Calculated properties

Task: estimate the r²SCAN result for wurtzite GaN co-doped with Mg (25% of cation sites) and Mo (8.33% of cation sites) (stress-free, one quasi-random Ga32Mg12Mo4N48 cell) (remark: the same calculation in r2SCAN+rVV10 missed its lab check; the gap is narrow, which makes responses unsure).
Answer: high-frequency dielectric constant perpendicular to the c axis 6.18 and extraordinary component of the high-frequency dielectric tensor, E ∥ c 6.34

Task: estimate the ωB97M-V//PBE0-D3(BJ) result for the gas-phase reaction ReH(CO)5 → Re(CO)5 + H (remark: not checked against measurements).
Answer: bond dissociation enthalpy (BDE) at 298 K 314.6 kJ/mol, Gibbs free energy of reaction at 298 K and 1 bar 280 kJ/mol, Gibbs free energy of reaction at 500 K and 1 bar 256 kJ/mol and Gibbs free energy of reaction at 700 K and 1 bar 232 kJ/mol

Q: What does rev-vdW-DF2 give for the reaction Ir(CH3C(O)CHC(CH2)O)(CO)2* → Ir(CO)2* + CH3C(O)CHC(CH2)O* on Si-terminated IrSi(011) (axes b < a < c) (remark: this method missed its lab check; a bond is so stretched that an adsorbate may be little more than its pieces)?
A: The forward activation barrier from the adsorbed reactant is 0.48 eV.

Task: estimate the r²SCAN result for an O vacancy holding two H in amorphous In-Zn oxide (In:Zn = 5:1) (mean over sites, Fermi level at the conduction band minimum, against ½O2 and ½H2) (remark: a learned potential made the glass; not checked against measurements).
Answer: formation energy in charge state +2 1.11 eV and formation energy in charge state 0 3.74 eV

Task: estimate the optB88-vdW//rev-vdW-DF2 result for SiHN(CH3)2* → SiN(CH3)2* + H* on W(110) (remark: the same calculation in rev-vdW-DF2 missed its lab check).
Answer: forward activation barrier from the adsorbed reactant 0.04 eV

Q: What does CCSD(T)//ωB97X-D3(BJ) give for gaseous SF4 (name: sulfur tetrafluoride)?
A: The IP_ad is 11.78 eV and the adiabatic electron affinity is 1.47 eV.

Q: What does r²SCAN molecular dynamics give for a primary knock-on aluminum atom in aluminum nitride (#186) (wurtzite structure, bonded to 4 N, 192-atom cell at 0 K, kicked along [0.91 -0.22 -0.69 -1], 48° from pointing at a bonded neighbour, on a line that passes 0.9 Å from the N atom 4.3 Å ahead, one trajectory after a recoil of 42.8 eV)?
A: The time of maximum E_pot is 48.6 fs, the recoil atom displacement at peak potential energy is 3.84 angstrom, the d_min(Al–Al) reached in the cell is 1.62 angstrom, the d_min(Al–N) reached in the cell is 1.44 angstrom and the d_min(N–N) reached in the cell is 2.28 angstrom.

Q: What does HSE06 (relaxed in HSE06) + transition-state theory with r²SCAN prefactors give for H_i in a-InGaZnO4 (quench rate 270 K/ps) (168-atom sample no. 5) (remark: a learned potential made the glass; the activation energy is too high, to judge by measurements)?
A: The log10 D_eff [cm²/s] (T = 100 °C, EF = CBM, trapping at q = -1) is -15.6, the log10 D_eff [cm²/s] (T = 200 °C, EF = CBM, trapping at q = -1) is -12.4, the log10 D_eff [cm²/s] (T = 300 °C, EF = CBM, trapping at q = -1) is -10.4 and the log10 D_eff [cm²/s] (T = 400 °C, EF = CBM, trapping at q = -1) is -9.1.

Task: estimate the r²SCAN result for nitrogen trapped by the silicon vacancy in rhodium silicide (#62) (N next to 2 Si and 3 Rh, including the vacancy's formation, N taken from NH3 with release of H2, removed Si referred to the pure element) (remark: not checked against measurements).
Answer: solution energy without ZPE correction 5.00 eV and dissolution energy including zero-point vibrational energy 4.55 eV

Task: estimate the r²SCAN result for an O atom (neighbours Ga at 1.86 Å (which has 4 O), Zn at 1.91 Å (4 O), In at 2.13 Å (3 O); 3.41 Å from the defect) at an O vacancy (charge 0; the missing O was bonded to 1 In, 1 Ga and 2 Zn; nearest metals In at 1.5 Å, Zn at 2.2 Å, Zn at 2.3 Å, Ga at 2.7 Å and Zn at 3.5 Å) in amorphous In-Ga-Zn-O (In:Ga:Zn = 1:1:2) (remark: such values missed their lab check; a learned potential made the glass).
Answer: ¹⁷O NMR quadrupolar coupling parameter C_Q 4.11 MHz and quadrupole asymmetry parameter η 0.50

Task: estimate the r²SCAN result for interstitial H next to interstitial O in beta-Ga2O3 (C2/m) (charge -1, C1 but nearly Cs symmetry, atom: the defect's H, with 1 O as neighbours).
Answer: H···O distance to the nearest acceptor that the O–H bond points toward 1.34 angstrom, donor–acceptor distance d(O···O) for the closest acceptor faced by O–H 2.33 angstrom and ∠O–H···O (nearest acceptor faced by O–H) 176 deg

Task: estimate the HSE result for a La_{Be} center in wurtzite beryllium oxide (#186) (remark: this charge state isn't settled).
Answer: shortest La–O separation, defect charge -2 2.19 angstrom, distance of the La atom from the lattice site, charge -2 0.33 angstrom, shortest La–O separation, defect charge -3 2.21 angstrom and distance of the La atom from the lattice site, charge -3 0.34 angstrom

Task: estimate the r²SCAN result for diffusion of interstitial W in ordered Hf0.5Zr0.5O2 (#7) (an ordered alloy, path: the lowest for long-range travel along one line, charge +2) (remark: a rival form or path lies close; not checked against measurements).
Answer: ΔP_min, lowest principal value of the transition-state elastic dipole tensor less the orientational average of the ground-state one (P > 0 for expansion) -26.2 eV, second-largest eigenvalue of the migration dipole tensor P_sad − ⟨Pgs⟩, ground state averaged over its orientations, positive sign for dilation 0.4 eV and largest principal value of the saddle-point elastic dipole tensor relative to the orientationally averaged ground-state dipole tensor (positive for lattice expansion) 9.7 eV

Task: estimate the rev-vdW-DF2 result for CH3CHCH3 adsorbed on the Co/Si-terminated CoSi(100) surface (remark: this method missed its lab check).
Answer: formation energy referenced to gas-phase CH4 and H2 1.31 eV

Q: What does HSE give for a B_{Si} center in β-silicon nitride (#176) (charge 0, spin 1/2, about Cs symmetry, nucleus: Si with 4 N at 1.73 to 1.75 Å, 4.13 Å from the atom with the most spin, mean of 2 alike) (remark: the isotropic part lacks core polarization)?
A: The isotropic HFCC of ²⁹Si is 1.20 MHz and the axial component b of the ²⁹Si hyperfine tensor (A∥ = a + 2b) is -0.22 MHz.

Q: What does HSE give for the (C_{Si}–C_{i}) defect complex in silicon (charge 0, spin 1, about D2d symmetry, nucleus: Si with 4 Si at 2.35 Å, 5.49 Å from the atom with the most spin, mean of 8 alike) (remark: the isotropic part lacks core polarization)?
A: The ²⁹Si principal hyperfine coupling constant (smallest in magnitude) is -5.61 MHz, the intermediate-magnitude principal value of the ²⁹Si hyperfine tensor is -5.81 MHz and the silicon-29 hyperfine interaction along the principal axis of strongest coupling is -7.50 MHz.

Task: estimate the r²SCAN ΔSCF on r²SCAN+rVV10 geometries result for a Hf atom (in HfI3; bonded to 3 I, and to 3 F of the surface) of reacted HfI4 (split into HfI3 (on F) and I (on Hf)) on fluorinated (-111) surface of monoclinic HfO2 with 18.3 F atoms per nm² (coverage 0.76 per nm²) (remark: its lab check passed, but had no case like this; the surface is metastable, as it has a lower form; other products may be lower; less sure for a transition metal in a compound).
Answer: hafnium 4f7/2 core-electron binding energy shift (ΔCEBE) from the same level in the substrate -0.73 eV, initial-state contribution to the substrate-referenced hafnium 4f7/2 binding-energy shift -0.48 eV and final-state contribution to the Hf 4f7/2 core-level shift relative to the substrate peak -0.25 eV

Task: estimate the ωB97M-V/SMD//B3LYP-D4 result for the ethylenediamine-assisted Si–O hydrolysis step in the aqueous etching of SiO2 (modeled by the Si(OH)2F-OSi(OH)3 cluster) (3 further explicit waters, etchant at 1 mol/L, an alternative to the lowest path found, associative path) (remark: this method missed its lab check).
Answer: Gibbs free energy barrier at 25 °C (largest rise from the reactants or any preceding minimum) 37.4 kJ/mol

Task: estimate the r²SCAN result for an O atom (bonded to 1 In and 2 Ga; 3.66 Å from the defect) at an O vacancy (charge 0; the missing O was bonded to 3 In; nearest metals In at 1.8 Å, In at 2.0 Å, In at 2.0 Å, Ga at 3.2 Å and In at 3.6 Å) in amorphous In-Ga oxide (In:Ga = 1:1) (remark: such values missed their lab check; a learned potential made the glass).
Answer: ¹⁷O NMR quadrupolar coupling parameter C_Q 4.76 MHz and quadrupole asymmetry parameter η 0.33

Q: What does HSE06 on r²SCAN geometries give for an O atom (bonded to 4 Zn; 3.82 Å from the defect) at interstitial H (charge -1; as a hydroxyl; nearest metals Zn at 2.3 Å, Zn at 2.6 Å, Zn at 2.6 Å, Zn at 2.6 Å and Zn at 2.7 Å) in amorphous oxide of In and Zn in the atomic ratio 1:2 (remark: such values missed their lab check; a learned potential made the glass; it may ionize in a larger cell; metals trap two of the electrons, and in HSE06 such forms are almost never as stable as charge +1)?
A: The ¹⁷O NMR quadrupolar coupling parameter C_Q is 2.10 MHz.

Q: What does optB88-vdW//rev-vdW-DF2 give for an adlayer of CN on Si-terminated TaSi2(10-12) (1.53 nm² cell) (remark: not checked against measurements)?
A: The adlayer energy of formation normalized per adsorbate, 0.7 adsorbates per nm², reference gases CH4, NH3 and H2 is 1.86 eV, the adlayer energy of formation normalized per adsorbate, 2.6 adsorbates per nm², reference gases CH4, NH3 and H2 is 1.81 eV, the adlayer energy of formation normalized per adsorbate, 3.9 adsorbates per nm², reference gases CH4, NH3 and H2 is 1.88 eV and the adlayer energy of formation normalized per adsorbate, 6.5 adsorbates per nm², reference gases CH4, NH3 and H2 is 2.13 eV.

Q: What does r²SCAN give for a freestanding 0.39-nm-thick (001)-oriented thin film of tungsten disilicide (#139) (3 atomic layers, both faces Si-terminated and cut 1.29 Å above the next W layer, 300 K, current along [110]) (remark: not checked against measurements; a lower magnetic state may have been missed)?
A: The ballistic-limit G/W (chemical potential shift Δμ = -0.2 eV) is 7.09 G₀/nm, the ballistic-limit G/W (chemical potential shift Δμ = -0.1 eV) is 7.68 G₀/nm, the ballistic-limit G/W (chemical potential shift Δμ = +0.1 eV) is 7.14 G₀/nm and the ballistic-limit G/W (chemical potential shift Δμ = +0.2 eV) is 7.16 G₀/nm.

Q: What does GGA-PBEsol give for the N-doped Σ27(115)[1-10] STGB in fcc Cu (one solute atom per 1.00 nm²) (remark: the same calculation in r2SCAN missed its lab check)?
A: The E_seg at the most stable segregation site, relative to an interstitial site in bulk Cu (negative if bound) is -0.62 eV.

Task: estimate the CCSD(T)//ωB97X-D3(BJ) result for the gas-phase EI fragmentation pathway IrS3 + e⁻ → IrS2 + S⁺ + 2e⁻ (remark: not checked against measurements; some of this molecule's thresholds have a large triples correction).
Answer: thermochemical reaction threshold ΔE(0 K) 14.04 eV